DFT results

DFT (r2SCAN) run on underdense amorphous InGaZnO4 of density 5.24 g/cm³, O atom (neighbours Ga at 1.87 Å (which has 4 O), Ga at 1.88 Å (4 O), In at 2.20 Å (5 O)), defect-free quenched configuration #8 (remark: not checked against measurements; a learned potential made the glass) finished: ΔEB(O 1s, initial state) with respect to the pristine-film O average = 0.48 eV